Computed values

Q: What does r2SCAN+rVV10 give for monoclinic Rh4SbAs3 (space group Pm)?
A: The theoretical density is 9.68 g cm⁻³, the decomposition energy (negative if stable) is 33 meV atom⁻¹, the cohesive energy E_c is 4.91 eV atom⁻¹ and the density of states at the Fermi energy is 0.43 per eV per atom.